{"formula": "α-cristobalite SiO₂(101) with a single-silanol density of 4.9 nm⁻²", "case": "band of the Si-O stretch of O bonded to Hf and Si (mixed with the Hf-O stretch of O bonded to Hf and Si; bend of OH bonded to Si; one mode per cell) at the reacting site after the step Si-O-H* + HfCl4 → Si-O-HfCl3* + HCl (earlier: SiCl4 binds at O-H and loses Cl as HCl, then H2O replaces the grafted group's Cl with OH, releasing HCl (three times)), cell area 1.6 nm²", "xc": "rev-vdW-DF2", "remark": "the product may have lower forms", "average bond length for the stretching mode [Å]": 1.642}